Calculated properties

TASK predicts that orthorhombic UO2Br (Cmcm, No. 63) has a net magnetic moment of 0.25 μB per atom.
r2SCAN meta-GGA predicts that a tetragonal MoCo8(0 0 1) slab (I4/mmm, No. 139) (5.2 Å film) (remark: doubtful) has a surface energy of 2.50 J/m².
HSE06 hybrid DFT gives tetragonal GdZnSn2 (P4/nmm, No. 129) a net magnetic moment of 1.77 μB per atom.
HSE06 hybrid DFT predicts that a monoclinic Rb2VSe5(0 0 1) slab (C2, No. 5) (4.9 Å film) (remark: not the ground state) has an electron affinity of 2.42 eV.
evGW0@r²SCAN gives a neutral interstitial oxygen atom (O_i) in rhombohedral Sc6InN7 (R-3, No. 148) (28-atom cell) a computed widest gap near the Fermi level of 2.230 eV and a computed gap between filled and empty levels of 2.230 eV.
HSE06 hybrid DFT gives a tetragonal MgMnP(1 0 0) slab (P4/nmm, No. 129) (3.7 Å film) a work function of 3.98 eV.
HSE06 hybrid DFT predicts that a neutral Al-on-Ga antisite in GaAlB2P4 (Pm) (64-atom cell, from the pure elements) (remark: doubtful: it includes the strain energy of another functional's geometry) has a formation energy of -0.31 eV.
PET-OMat-S (machine-learned potential) predicts that a substitutional silicon impurity at the aluminum site (Si_Al) in C38-type MnAlGe (1 in 8) has a substitution energy of 0.51 eV.
HLE17 gives monoclinic Ga2Se2S3 (Cm, No. 8) (remark: doubtful) a mean electron effective mass of 0.52 electron masses.
PBEsol+DMFT predicts that bismuth incorporated on the aluminum sublattice in CsCl-type RuAl (1 of 16 replaced) has a largest lasting moment of a d shell in the paramagnet of 0.125 μB and a largest instantaneous moment of a d shell of 1.404 μB.
HSE06 hybrid DFT gives a substitutional aluminum impurity at the mercury site (Al_Hg) in monoclinic HgGa2S2Se2 (C2, No. 5) (1 in 5) a computed widest gap near the Fermi level of 2.172 eV and a computed gap between filled and empty levels of 0.000 eV.
DFT (PBEsol) gives a triclinic ScAu8Ga2(1 0 0) slab (P-1, No. 2) (9.9 Å film) a surface energy of 1.08 J/m².
DFT-LDA predicts that a tetragonal TiCoAl(1 0 0) slab (I4mm, No. 107) (7.0 Å film) has a density of states within about 0.2 eV of the Fermi level of 0.945 states/eV per atom.
r2SCAN meta-GGA gives AuIn3SnSb (Pmm2) a density of states within about 0.4 eV of the Fermi level of 0.478 states/eV per atom.
DFT (PBEsol) predicts that neutral antisite vanadium on the lanthanum sublattice in rhombohedral La2ZnVO6 (R-3, No. 148) (30-atom cell, from the pure elements) has a formation energy of 4.60 eV.
r2SCAN meta-GGA gives tetragonal Ca2Zn4InGa3 (P-4m2, No. 115) a lattice constant a of 4.206 Å and a lattice constant c of 11.11 Å.
HISS gives a (10-10) film of Y3Rh2Au3 (about 12 Å thick (on the ordered crystal's own axes), with Pd for the outermost Rh) a work function of 3.39 eV.
DFT (PBEsol) predicts that monoclinic Ca4CuNi3Si8 (C2/m, No. 12) has a volume of 17.1 Å³ per atom.
HISS+SOC predicts that the (100) surface of CuInTe2 (Pmn21) (4.4 Å film) has an electron affinity of 3.81 eV.
HSE06 hybrid DFT gives the (100) surface of In2GaAs3 (Cmc21) (12.3 Å film) a computed band gap of 1.42 eV.
HSE06 hybrid DFT predicts that neutral antisite mercury on the cadmium sublattice (Hg_Cd) (site 1 of 3) in orthorhombic MgCd3Hg4Te8 (Pmm2, No. 25) (32-atom cell) has a computed widest gap near the Fermi level of 0.569 eV and a computed gap between filled and empty levels of 0.569 eV.
DFT (PBEsol) gives a substitutional gold impurity at the platinum site (Au_Pt) in orthorhombic La2PtCu3 (Fmmm, No. 69) (1 in 6) a substitution energy of 0.50 eV.
r²SCAN+SOC gives a monoclinic SrPt2In2(0 1 0) slab (C2/m, No. 12) (8.8 Å film) a density of states within about 0.2 eV of the Fermi level of 0.510 states/eV per atom.
HSE06 hybrid DFT gives a trigonal Ba2NiF6(10-10) slab (P-3m1, No. 164) (9.9 Å film) a surface energy of 0.60 J/m².
r²SCAN+rVV10 gives the (010) surface of Sc2HfNiCu2Al3 (Amm2) (6.0 Å film) a work function of 3.62 eV.
vdW-DF3-opt1 gives tetragonal BaRu2AsP (I4mm, No. 107) a density of states within about 0.4 eV of the Fermi level of 0.384 states/eV per atom.
MS-PBEl gives a substitutional bismuth impurity at the lead site (Bi_Pb) in tetragonal Cs2PbCrCl6 (I4/m, No. 87) (1 in 4) a density of states within about 0.4 eV of the Fermi level of 0.164 states/eV per atom, a spin polarisation near the Fermi level of 99.86 %, a net spin moment of the cell of 17 μB and a largest spin moment on one atom of 3.769 μB.
SOGGA gives tetragonal Sr4SbAsBr2 (I-4m2, No. 119) a volume of 33.0 Å³ per atom.
MACE-MPA-0 (machine-learned potential) gives orthorhombic SnPbSb2O4Cl2 (Amm2, No. 38) a volume of 19.6 Å³ per atom.
HSE12 gives trigonal HfZrTiTe6 (P3m1, No. 156) a density of states within about 0.4 eV of the Fermi level of 0.165 states/eV per atom.
r²SCAN+D4 gives neutral antisite nitrogen on the aluminum sublattice (N_Al) (site 2 of 3) in trigonal Al6N5P (P31m, No. 157) (36-atom cell) a computed gap between filled and empty levels of 1.374 eV.
AM05 predicts that a substitutional vanadium impurity at the titanium site in cubic Ti4As3 (I-43d, No. 220) (1 in 16) has a density of states within about 0.4 eV of the Fermi level of 0.826 states/eV per atom.